{"compound": "pseudomorphic Al0.25Ga0.75N on GaN(0001)", "system": "N vacancy (charge +1; 4.1 Å into the Al0.25Ga0.75N from the interface at the N face (000-1) of GaN; nearest its centre are Ga at 2.0 Å, Ga at 2.0 Å and Ga at 2.0 Å) in a stack", "method": "PBEsol on HSE06 geometries", "remark": "atoms' shifts narrowly missed their lab check; one small model of the interface; the alloy is an ordered stand-in", "average initial-state N 1s BE shift due to the defect for 2 atoms 3.3 Å from its center [eV]": 0.45}
{"compound": "SiO2 on Si3N4", "system": "Si dangling bond (backed by three N) with Al in place of the Si (charge +2; 1.4 Å into the amorphous Si3N4 from the interface; nearest its centre are Al at 0.0 Å, N at 1.8 Å and N at 1.9 Å) in a stack", "method": "PBEsol on HSE06 geometries", "remark": "atoms' shifts narrowly missed their lab check; one small model of the interface; atoms move off their sites", "defect-induced N 1s core-level binding-energy shift without final-state effects, for an individual atom 1.8 Å from the defect centre [eV]": 0.45, "defect-induced N 1s core-level binding-energy shift without final-state effects, for an individual atom 1.9 Å from the defect centre [eV]": 2.63, "defect-induced chemical shift of the nitrogen 1s binding energy (initial state, one atom, lower-valued of 2 environments at 2.0 Å from the defect centre) [eV]": 2.74, "defect-induced initial-state N 1s binding-energy shift for one atom 2.0 Å from the defect center (higher-valued of 2 site types at that distance) [eV]": 3.86, "defect-induced Si 2p core-level binding-energy shift without final-state effects, for an individual atom 2.7 Å from the defect centre [eV]": 1.81, "defect-induced N 1s core-level binding-energy shift without final-state effects, for an individual atom 2.9 Å from the defect centre [eV]": 2.71}
{"compound": "Al0.25Ga0.75N/Si3N4 heterostructure formed on the polar surfaces of Al0.25Ga0.75N", "system": "interstitial H (charge +1; 1.4 Å into the Al0.25Ga0.75N from the interface at the metal face (0001) of Al0.25Ga0.75N; nearest its centre are H at 0.0 Å, N at 1.0 Å and Ga at 2.0 Å) in a stack", "method": "PBEsol on HSE06 geometries", "remark": "atoms' shifts narrowly missed their lab check; one small model of the interface", "average initial-state N 1s BE shift due to the defect for 2 atoms 3.2 Å from its center [eV]": 0.46, "defect-induced Ga 2p core-level binding-energy shift without final-state effects, for an individual atom 3.2 Å from the defect centre [eV]": 0.42, "defect-induced Al 2p core-level binding-energy shift without final-state effects, for an individual atom 3.3 Å from the defect centre [eV]": 0.41}
{"compound": "monoclinic HfO2(010) between TiN(001) electrodes with 3.7 more O per nm²", "system": "H on O's site (2.0 Å into the monoclinic HfO2(010) from the electrode's outer plane; nearest its centre are H at 0.0 Å, Ti at 2.1 Å and Hf at 2.2 Å) in a stack", "method": "PBEsol on r²SCAN geometries", "remark": "atoms' shifts narrowly missed their lab check; one small model of the interface", "average initial-state N 1s BE shift due to the defect for 2 atoms 2.8 Å from its center [eV]": 0.08, "defect-induced O 1s core-level binding-energy shift without final-state effects, for an individual atom 2.8 Å from the defect centre [eV]": 0.09, "defect-induced O 1s core-level binding-energy shift without final-state effects, for an individual atom 3.0 Å from the defect centre [eV]": 0.09, "defect-induced Hf 4f core-level binding-energy shift without final-state effects, for an individual atom 3.0 Å from the defect centre [eV]": -0.15, "defect-induced chemical shift of the nitrogen 1s binding energy (initial state, one atom, lower-valued of 2 environments at 3.1 Å from the defect centre) [eV]": 0.05, "defect-induced initial-state N 1s binding-energy shift for one atom 3.1 Å from the defect center (higher-valued of 2 site types at that distance) [eV]": 0.20}